Calculated properties

Formula, Symmetry, Case, Method, Mean distance to the closest neighbouring atom [Å], Film thickness (nucleus to nucleus) [Å], Shortest interatomic distance [Å]
Li₂UTe₃(0 1 0) slab, #12, 12.7 Å film, PBEsol, 2.870, 11.05, 2.788
RuPS(0 0 1) slab, #14, 10.8 Å film, PBEsol, 2.207, 8.892, 2.179